Computed values

Task: estimate the r²SCAN result for Be-doped Σ5 (310)[001] symmetric tilt grain boundary of bcc Mo (substituting for Mo 1.2 Å from the boundary plane, one solute atom per 0.78 nm²) (remark: this method missed its lab check).
Answer: segregation energy from a substitutional site in bulk Mo (negative if bound) -0.50 eV